| Formula | Symmetry | Functional | Density [g/cm³] | Mean distance to the nearest neighbour [Å] | Lattice constant a [Å] | Lattice constant b [Å] | Lattice constant c [Å] | Β of the conventional cell [°] |
|---|---|---|---|---|---|---|---|---|
| KCu3O2 | P2 | DFT (r2SCAN) | 4.631 | 1.957 | 4.140 | 4.643 | 9.806 | 95.31 |